DFT results

alpha-niobium subcarbide [Pnma, no. 62], dilute limit of Cu doping by r2SCAN (remark: it replaces Nb; with a chemical potential of -0.29 eV for the replaced atom) → solution energy relative to the elemental solute 2.60 eV